* PhSH adsorbed on bare W(110), non-dissociative adsorption, θ = 0.88 nm⁻²: r²SCAN+rVV10 (remark: this method missed its lab check; at best metastable, as a reacted form is lower in r2SCAN+rVV10) adsorption energy, negative when adsorption is favourable -3.90 eV
* glassy SiO2, reaction Si-O + HCl → Si-Cl + H-O of one molecule with one Si-O bond, at the bond giving the lowest saddle point located: r²SCAN+rVV10 (remark: barely checked against measurements; a learned potential made the glass; probably about 0.2 eV too low, to judge by coupled cluster on molecules; a higher saddle may lie on the way) ΔE‡ relative to the molecule's lowest minimum beside the bond 1.02 eV